Q: What does ωB97X-D3(BJ) give for the insertion channel of the gas-phase SiHCl + SiBr₄ reaction leading to SiHBrClSiBr₃?
A: The Hirshfeld charge on the less positive Si at the reaction site in the product is 0.18 e and the Hirshfeld charge on the more positive Si at the reaction site in the product is 0.22 e.